Simulation summary

| formula | system | functional | remark | result |
|---|---|---|---|---|
| thermal ALD of TiSi2 on Si-terminated C54-TiSi2(111) from TiCpCl3, then SiCl4, then H2 | doses: 10 Pa for 2 s then 100 Pa for 10 s then 100 Pa for 10 s, with 5 s purges | a mean-field microkinetic model on r2SCAN+rVV10//rev-vdW-DF2 (worse than guessing on published processes) | this model missed its lab check; the model has no sink for the precursor's carbon, so any that stays limits growth; saturation is unsure, as dense layers rebuild the surface; no growth of TiSi2, with solid TiC favoured; that may be false, as this functional puts deposition too far uphill | net Si deposition per ALD cycle at 100 °C 0.00 atoms/nm²; net Ti deposition per ALD cycle at 100 °C 0.00 atoms/nm² |
| WSi2 thermal ALD with alternating WCl6 and SiH3N(CH3)2 pulses, WCl6 first, on Si-terminated tetragonal WSi2(112) | doses: 10 Pa for 2 s then 100 Pa for 10 s, with 5 s purges | a mean-field microkinetic model on r2SCAN+rVV10//rev-vdW-DF2 (worse than guessing on published processes) | this model missed its lab check; some by-products' volatility is assumed; saturation is unsure, as dense layers rebuild the surface; no growth of WSi2, with solid WCl3 favoured; that may be false, as this functional puts deposition too far uphill; not yet steady | net Si deposition per ALD cycle at 100 °C -0.10 atoms/nm²; net W deposition per ALD cycle at 100 °C 0.00 atoms/nm² |